Simulation summary

Hf2V3Rh (space group R-3m), +1% equibiaxial strain in (0001), other strain components zero by PET-OMAD-S (machine-learned potential) → energy relative to the unstrained cell 3.231 meV/atom, mean in-plane stress, positive in tension 3.170 GPa
ordered CdSnP0.5Sb1.5 (space group C2), under biaxial strain of -1.2% in the (001) plane by MACE-MPA-0+D3(BJ) (machine-learned potential) → energy relative to the unstrained cell 1.223 meV/atom, mean in-plane stress, positive in tension -0.511 GPa
CsVN2 (space group Fd-3m), -0.5% axial strain in the [110] direction by DFT-PBEsol → energy relative to the unstrained cell 0.194 meV/atom, uniaxial stress, positive in tension -0.627 GPa
Ag2Te2Se (space group C2/m), under biaxial strain of -1.5% in the (001) plane by DFT-PBEsol (remark: doubtful) → energy relative to the unstrained cell 1.427 meV/atom
Mo3Cr2 (space group P4/mmm), +1.2% axial strain in the [001] direction by PET-OMat-S (machine-learned potential) → energy relative to the unstrained cell 2.166 meV/atom, uniaxial stress, positive in tension 4.042 GPa
ordered Mg0.2Cd0.8S0.6Te0.4 (space group R3m), -1.5% axial strain in the [0001] direction by DFT-r2SCAN → energy relative to the unstrained cell 1.326 meV/atom, uniaxial stress, positive in tension -0.897 GPa
Ca3SiO (space group Imma), under biaxial strain of -1.5% in the (010) plane by DFT-r2SCAN → energy relative to the unstrained cell 5.026 meV/atom, mean in-plane stress, positive in tension -2.510 GPa
SrPbMgH6 (space group P3m1), strained +3.6% in shear between [0001] and [1-100] by PET-OMAD-S+D3(BJ) (machine-learned potential) → energy relative to the unstrained cell 1.477 meV/atom, shear stress 1.243 GPa
Nb8Au (space group I4/mmm), under biaxial strain of +1% in the (001) plane by PET-OMAD-S (machine-learned potential) → energy relative to the unstrained cell 1.749 meV/atom, mean in-plane stress, positive in tension 1.587 GPa
ordered BaLaCuSe1.5S1.5 (space group Pm), +4.5% equibiaxial strain in (001), other strain components zero by PET-MAD-S 1.6+D3(BJ) (machine-learned potential) → energy relative to the unstrained cell 35.68 meV/atom, mean in-plane stress, positive in tension 4.134 GPa
MgZn5S6 (space group C222), -1% axial strain in the [001] direction by PET-OMAD-S+D3(BJ) (machine-learned potential) → energy relative to the unstrained cell 0.261 meV/atom, uniaxial stress, positive in tension -0.449 GPa
Li2Ti7Nb6O30 (space group P3), -1.5% axial strain in the [1-100] direction by PET-OMat-S+D3(BJ) (machine-learned potential) → energy relative to the unstrained cell 1.094 meV/atom, uniaxial stress, positive in tension -2.071 GPa
beta-As2Te3 (space group R-3m), +1.5% biaxial strain in the (0001) plane by PET-OMat-S+D3(BJ) (machine-learned potential) → energy relative to the unstrained cell 2.362 meV/atom, mean in-plane stress, positive in tension 0.863 GPa
TaSbRh6 (space group P4/mmm), under uniaxial strain of -3.6% in the [110] direction, other dimensions fixed by DFT-r2SCAN (remark: doubtful) → energy relative to the unstrained cell 30.72 meV/atom
SnPt2S4Se2 (space group P3m1), under biaxial strain of +1.5% in the (0001) plane by PET-MAD-S 1.6+D3(BJ) (machine-learned potential) → energy relative to the unstrained cell 5.075 meV/atom, mean in-plane stress, positive in tension 2.638 GPa
ordered In0.6Al0.4Sb0.4As0.6 (space group Imm2), under biaxial strain of +2% in the (010) plane by PET-OMat-S (machine-learned potential) → energy relative to the unstrained cell 6.643 meV/atom, mean in-plane stress, positive in tension 1.797 GPa